DFT results

Au2F8Pd in P2_1/c by r²SCAN -> absolute value of the spin moment μ_S at the Pd site (SOC included) 1.37 Bohr magnetons
Y13Sc3 in Amm2 by r²SCAN -> d(log moment)/d(log volume) 0.44, hydrostatic bulk modulus 42.7 GPa
C20H23N3O6S2 in P1 by r²SCAN+rVV10 -> calculated direct band gap 0.96 eV
Ca2Ge (dicalcium germanide) in Pnma by r²SCAN -> m*_h,a 0.19 m0, hole effective mass along [001] 1.9 m0, m_h* (∥ b) 2.0 m0